Calculated properties

formula & space group & case & functional & remark & defect formation energy [eV] \\
\hline
Sc$_{2}$CS & R-3m & neutral missing S atom, 28-atom supercell, referenced to the pure elements & DFT-LDA & doubtful: it includes the strain energy of another functional's geometry & 4.6 \\
PuTe2 & P4/nmm & neutral Te vacancy (5-fold site), 24-atom cell, Te-rich & PET-OMat-S (machine-learned potential) & - & 2.2 \\